Computed values

- YNbSn (P4/nmm), (100) surface, 8.3 Å film: DFT-PBEsol surface energy γ 1.58 J/m2
- (010) SrSbS2I surface (#11), thickness t = 15.7 Å: DFT-PBEsol surface energy γ 0.20 J/m2
- TiRh5Zn2 intermetallic (#139), (100) facet, thickness t = 7.8 Å: DFT-r2SCAN surface energy γ 2.24 J/m2
- MoNi2 intermetallic (#191), (11-20) facet, thickness t = 10.1 Å: DFT-PBEsol surface energy γ 3.01 J/m2
- W2B3 (Imm2), (100) surface, 6.1 Å film: r2SCAN+SOC (remark: doubtful: it includes the strain energy of another functional's geometry) surface energy γ 3.42 J/m2
- HfPdCu intermetallic (#123), (110) facet, thickness t = 7.1 Å: MACE-MPA-0 (machine-learned potential) surface energy γ 1.44 J/m2
- BaCaZn intermetallic (#107), (100) facet, thickness t = 13.5 Å: DFT-PBEsol surface energy γ 0.63 J/m2
- ZrCoNiSn (F-43m), (110) surface, 6.6 Å film: MACE-MPA-0 (machine-learned potential) surface energy γ 1.33 J/m2
- TiV2 intermetallic (#194), (10-10) facet, thickness t = 4.3 Å: PET-OMAD-S (machine-learned potential) surface energy γ 2.13 J/m2
- ScBiSe3 (scandium bismuth selenide) (#11), (010) facet, thickness t = 3.9 Å: DFT-r2SCAN surface energy γ 0.35 J/m2
- KPrS2 (potassium praseodymium sulfide) (#166), (11-20) facet, thickness t = 4.1 Å: DFT-PBEsol surface energy γ 0.60 J/m2
- (100) Ag2GeS3 surface (#44), thickness t = 7.6 Å: BEEF-vdW (remark: doubtful: it includes the strain energy of another functional's geometry) surface energy γ 0.22 J/m2
- SrPdSb (strontium palladium antimonide) (#109), (100) facet, thickness t = 11.2 Å: r2SCAN+SOC (remark: doubtful: it includes the strain energy of another functional's geometry) surface energy γ 0.93 J/m2
- La3Cu intermetallic (#44), (100) facet, thickness t = 7.2 Å: PET-MAD-S 1.6 (machine-learned potential) surface energy γ 0.93 J/m2
- MgScZrIr intermetallic (#216), (110) facet, thickness t = 14.1 Å: DFT-PBEsol (remark: doubtful: the cells may differ in a second way, such as a distortion that only some of them made, so their differences needn't come from the stated change) surface energy γ 1.03 J/m2
- BaMnF4 (barium manganese fluoride) (#36), (010) facet, thickness t = 15.1 Å: LDA+U (remark: not the ground state; doubtful: it includes the strain energy of another functional's geometry) surface energy γ 0.50 J/m2
- IrRhIn2 intermetallic (#225), (110) facet, thickness t = 11.3 Å: r2SCAN+SOC surface energy γ 1.17 J/m2
- (001) Pb7Se6Te surface (#12), thickness t = 9.6 Å: DFT (LDA) (remark: doubtful: it includes the strain energy of another functional's geometry) surface energy γ 0.46 J/m2
- CsIBr2 (R-3m), (11-20) surface, 6.4 Å film: r2SCAN+SOC (remark: doubtful: it includes the strain energy of another functional's geometry) surface energy γ 0.07 J/m2
- (001) Pb5SSe2Te2 surface (#71), thickness t = 11.0 Å: PET-OMat-S (machine-learned potential) surface energy γ 0.48 J/m2
- LaZr2Ir2 intermetallic (#139), (100) facet, thickness t = 9.0 Å: optB88-vdW (remark: doubtful: it includes the strain energy of another functional's geometry) surface energy γ 1.75 J/m2
- Na2Li2SrP2 (sodium lithium strontium phosphide) (#166), (11-20) facet, thickness t = 6.6 Å: rev-vdW-DF2 (remark: doubtful: it includes the strain energy of another functional's geometry) surface energy γ 0.82 J/m2
- CaVGe3 (calcium vanadium germanide) (#194), (10-10) facet, thickness t = 21.3 Å: DFT (LDA) (remark: doubtful: it includes the strain energy of another functional's geometry) surface energy γ 1.16 J/m2
- RaMg2S3 (Immm), (010) surface, 5.2 Å film: PET-MAD-S 1.6 (machine-learned potential) surface energy γ 0.47 J/m2